Q: What does PBE give for Ga4P3N (P-43m)?
A: The E_mix (ref. GaP and GaN, both F4̄3m) is 150.0 meV per atom.